Calculated properties

| crystal | space group | system | method | computed E_gap [eV] |
|---|---|---|---|---|
| MoTa4 | R-3m | uniaxial [11-20] strain of +1.5% | HISS | 0.00 |